Calculations on the (110) surface plane of monoclinic ZnMoO4 (P2/c, monoclinic) (film thickness 3.6 Å) with PBEsol yield a surface energy per unit area of 0.60 J m⁻².
With optB86b-vdW, we obtain for the (010) surface of SiGe2N4 (P21/m) (4.5 Å film) (remark: doubtful: it includes the strain energy of another functional's geometry) a surface energy per unit area of 2.56 J m⁻².
With r2SCAN, we obtain for the (100) surface of ScSeS (P-1) (3.7 Å film) a surface energy per unit area of 0.58 J m⁻².
Calculations on the (100) surface plane of orthorhombic Au2In (Cmc2_1, orthorhombic) (film thickness 6.6 Å) with PBEsol (remark: doubtful: the cells may differ in a second way, such as a distortion that only some of them made, so their differences needn't come from the stated change) yield a surface energy per unit area of 0.97 J m⁻².
With PBEsol, we obtain for the (110) surface plane of tetragonal Co8Al (I4/mmm, tetragonal) (film thickness 10.5 Å) a surface energy per unit area of 3.13 J m⁻².
Calculations on the (11-20) surface plane of trigonal RuCoPbO6 (P312, trigonal) (film thickness 10.1 Å) with r2SCAN (remark: doubtful) yield a surface energy per unit area of 0.79 J m⁻².
Calculations on the (100) surface of Zr5Ru (C2/m) (15.4 Å film) with r2SCAN yield a surface energy per unit area of 1.61 J m⁻².
With r2SCAN, we obtain for the (110) surface plane of monoclinic In3Se4 (C2/m, monoclinic) (film thickness 7.6 Å) a surface energy per unit area of 0.23 J m⁻².
With SOGGA, we obtain for the (10-10) surface plane of hexagonal YCoGa (P-62m, hexagonal) (film thickness 11.9 Å) (remark: doubtful: it includes the strain energy of another functional's geometry) a surface energy per unit area of 1.75 J m⁻².
With PBEsol, we obtain for the (11-20) surface plane of hexagonal IrCo2Ni (P-6m2, hexagonal) (film thickness 6.5 Å) a surface energy per unit area of 2.89 J m⁻².
With HSE06, we obtain for the (11-20) surface of Mg2Cd3S3Te2 (R3m) (4.3 Å film) a surface energy per unit area of 0.25 J m⁻².
With PET-OMat-S (machine-learned potential), we obtain for the (010) surface plane of monoclinic NiAuZn3 (P2_1/m, monoclinic) (film thickness 5.5 Å) a surface energy per unit area of 1.15 J m⁻².